{"formula": "rhombohedral GeSiC2", "sg": "#160", "case": "+0.8% biaxial strain in the (0001) plane", "xc": "GGA-PBEsol", "harmonic mean of the directional hole effective masses [m_e]": 0.385, "G_Hill [GPa]": 146.0, "Young's modulus (Voigt–Reuss–Hill average) [GPa]": 341.1, "elastic constant C11 [GPa]": 404.9, "elastic constant C12 [GPa]": 64.09}